When V_Si near the interface of HfO2 over SiO2 on Si(001) (3.0 Å into the silicon beneath its SiO2-covered top (001) surface (interface 1), position bonded to 4 Si) is calculated with HISS (remark: one site in one model; a nearby site is lower; a lower state of another sort isn't counted; the same calculation in HSE06 missed its lab check), the transition level above valence band of Si (0/-1) is 0.74 eV.

We ran r2SCAN meta-GGA on B on Si's site with added H near the SiO2/Si(001) interface, model 2 (z = 8.0 Å into Si, with z = 0 at interface 1) (remark: one site in one model; one charge is only metastable; the same calculation in HSE06 missed its lab check) and found that its transition level above valence band of Si (0/-1) is 1.02 eV.